[r2SCAN] Pr2O2(CN2) (P-3m1, no. 164): C11 = 170 GPa, C12 = 82.1 GPa, C13 = 79.6 GPa, C33 = 193 GPa, C44 = 6.6 GPa, C14 = -2.3 GPa
[r2SCAN] MgRuO4 (P21/c, no. 14): magnitude of the Ru quadrupole coupling constant = 147 MHz, maximum ruthenium nuclear quadrupole resonance (NQR) frequency = 39.8 MHz
[r2SCAN+rVV10] PbBi6S10 (R-3m, no. 166): nearest-neighbour Bi–S distance = 2.72 Å, nearest-neighbour Pb–S distance = 2.94 Å
[r2SCAN+rVV10] CsNdHgSe3 (Cmcm, no. 63): EFG Vzz (Cs) = 3.97 ×10²¹ V/m², electric field gradient asymmetry η at the cesium nucleus = 0.01, magnitude of the Cs quadrupole coupling constant = 0.329 MHz, maximum cesium nuclear quadrupole resonance (NQR) frequency = 0.070 MHz
[r2SCAN shifted to the HSE06 gap + spin-orbit coupling] BaAlNpO6 (P312): static refractive index n(0) = 2.00, ion-clamped dielectric constant = 4.01, RI at 589 nm = 2.09, Δn (long-wavelength limit) = 0.123, birefringence (λ = 589 nm) = 0.151, threshold energy for direct absorption of 1 per micrometer = 2.67 eV
[r2SCAN] Ba2Pt3AgGa4 (P-4m2, no. 115): Ba 5d PDOS at EF (states/eV/Ba atom) = 0.58, Pt 5d PDOS at EF (states/eV/Pt atom) = 0.30, Ag 4d PDOS at EF (states/eV/Ag atom) = 0.070, Ga 4s PDOS at EF (states/eV/Ga atom) = 0.066, Ga 4p PDOS at EF (states/eV/Ga atom) = 0.66
[r2SCAN shifted to the HSE06 gap + spin-orbit coupling] queitite (Pb4Zn2Si3O11(SO4)): static refractive index n(0) = 1.90, ion-clamped dielectric constant = 3.61, RI at 589 nm = 1.94, Δn (long-wavelength limit) = 0.007, birefringence (λ = 589 nm) = 0.006, Abbe number Vd = 30; vs lab value: refractive index = 1.899 (queitite, at 589 nm, least principal value)
[r2SCAN] LaRh6GeAs3 (P-6m2, no. 187): imaginary dielectric function ε2 (interband only) at 0.5 eV = 50, imaginary dielectric function ε2 (interband only) at 0.75 eV = 31, imaginary dielectric function ε2 (interband only) at 1 eV = 19, imaginary dielectric function ε2 (interband only) at 1.25 eV = 20, imaginary dielectric function ε2 (interband only) at 1.5 eV = 24, imaginary dielectric function ε2 (interband only) at 2 eV = 23
[r2SCAN+rVV10] Cs2NiMoSe4 (Fddd, no. 70): atomic volume = 31 Å3/atom
[r2SCAN] ErRh2B2C (I4/mmm, no. 139): heat of formation = -0.7 eV atom⁻¹
[r2SCAN] Zr2Rh2In3 (C2/m, no. 12): real part ε1 of the complex permittivity for 633 nm light = 1.5, optical dielectric constant (imaginary part, 633 nm) = 20
[r2SCAN] K2GdIrO6 (Fm-3m, no. 225): volume magnetization μ0M = 0.41 T, spin polarisation at the Fermi level = -83 %
[r2SCAN+rVV10] C10H8F2O2 (P1, no. 1): hole effective mass mh* at 8° from the (100) normal = 8.8 m_e, hole band mass in a direction inclined at 2° to [001] = 17 m_e
[HSE06] Nd4Re2O11 (P42/n, no. 86) (remark: 4f levels left out): calculated bandgap energy = 1.6 eV
[HSE06] CmSiBO5 (P31): calculated smallest valence-to-conduction band separation at the same k-point = 6.63 eV, calculated energy gap including spin-orbit interaction = 5.96 eV
[r2SCAN] MgHfNiCu (F-43m, no. 216): unscreened Drude ħω_p = 5.23 eV, lowest bulk plasmon energy = 14.07 eV, absorptance averaged over the solar spectrum in the opaque limit = 39 %, T_lum (film thickness 10 nm) = 39 %, mean imaginary part of the interband dielectric function from 800 to 2500 nm = 29
[r2SCAN] MnGa2S4 (manganese thiogallate) (I-4, no. 82): bulk-to-shear modulus ratio = 1.83, vl = 4.69 km/s, speed of sound (transverse waves) = 2.64 km/s, average elastic wave velocity vm = 2.94 km/s, ΘD = 313 K, minimum lattice thermal conductivity = 0.71 W/(m·K)
[r2SCAN+rVV10] Tl2PbHfSe4 (C2/c, no. 15): electron occupation of the 6s subshell per thallium atom = 1.9, mean energy of the filled thallium 6s states measured from the valence band edge = -5.05 eV, electron occupation of the 6p subshell per thallium atom = 1.0, electron occupation of the 6s subshell per lead atom = 1.9, mean energy of the filled lead 6s states measured from the valence band edge = -7.58 eV, electron occupation of the 6p subshell per lead atom = 1.6
[r2SCAN] Sr2CuAu3Zn4 (P-4m2, no. 115): ⟨q_Bader⟩(Sr) = 1.45 e, ⟨q_Bader⟩(Cu) = -0.33 e, ⟨q_Bader⟩(Au) = -1.11 e, ⟨q_Bader⟩(Zn) = 0.19 e
[r2SCAN] Ti2CoZn (P4/mmm): C11 = 208 GPa, C12 = 94.6 GPa, C13 = 112 GPa, C33 = 182 GPa, C44 = 96.5 GPa, C66 = 76.8 GPa
[r2SCAN+U] Sr2NiFeO6 (Fm-3m, no. 225): intensity reflection coefficient at 450 nm = 29 %, intensity reflection coefficient at 550 nm = 24 %, intensity reflection coefficient at 633 nm = 21 %, intensity reflection coefficient at 650 nm = 21 %
[r2SCAN] Co3Ni12Pt (P4/mmm): electron occupation of the 3d subshell per cobalt atom = 7.7, centroid of the occupied Co 3d PDOS (EF = 0) = -3.15 eV, electron occupation of the 3d subshell per nickel atom = 8.8, centroid of the occupied Ni 3d PDOS (EF = 0) = -2.42 eV, electron occupation of the 5d subshell per platinum atom = 9.1, centroid of the occupied Pt 5d PDOS (EF = 0) = -4.01 eV
[r2SCAN] Rb2VOF5 (I4mm, no. 107): ∂Eg/∂p = 7.7 meV/GPa, calculated derivative of the band gap with respect to ln V = -0.15 eV, calculated hydrostatic deformation potential of the lowest direct gap (dE/d ln V) = -0.24 eV, bulk modulus = 19.9 GPa
[r2SCAN+U+rVV10] LiTlMn2Cl6 (C2/c, no. 15): heat of formation = -1.5 eV atom⁻¹
[r2SCAN] MoMn2SnN (P4/mmm, no. 123): absolute local spin moment on Mn including SOC = 3.05 μ_B
[r2SCAN+rVV10 shifted to the HSE06 gap] C15H8Cl4N2O (P-1, no. 2): refractive index at 589 nm for light polarized at 31° to a = 1.74, principal index of refraction at λ = 589 nm with vibration direction 45° from c = 2.02, refractive index at 589 nm in a direction 39° from the b axis = 2.19
[r2SCAN shifted to the HSE06 gap] BaPtO3 (barium platinate) (P63mc, no. 186): static refractive index n(0) = 2.17, ion-clamped dielectric constant = 4.73, RI at 589 nm = 2.24, Δn (long-wavelength limit) = 0.272, birefringence (λ = 589 nm) = 0.300, Abbe number Vd = 24
[r2SCAN] Hf4RhN2 (Cmcm): DOS(EF) (with SOC) = 0.38 per eV per atom, cohesion energy calculated with SO coupling = 6.97 eV atom⁻¹
[r2SCAN] YAgSeS (Cmm2, no. 35): ∂Eg/∂p = -9.8 meV/GPa, calculated derivative of the band gap with respect to ln V = 0.63 eV, calculated hydrostatic deformation potential of the lowest direct gap (dE/d ln V) = 0.63 eV, bulk modulus = 64.6 GPa
[r2SCAN] Y12Co6Sb (Im-3, no. 204): ⟨q_Bader⟩(Co) = -1.89 e, ⟨q_Bader⟩(Sb) = -2.13 e
[r2SCAN] ErWO4Cl (C2/m, no. 12) (remark: 4f levels left out): E_above_hull = 0.0 meV per atom, ρ = 6.30 g/cm3, formation energy per atom including spin-orbit coupling = -2.836 eV atom⁻¹
[r2SCAN+U] RaCo2F6 (P-31m, no. 162): hole effective mass mh* in the (001) plane = 18 m_e, effective hole mass along the crystallographic c axis = 9.9 m_e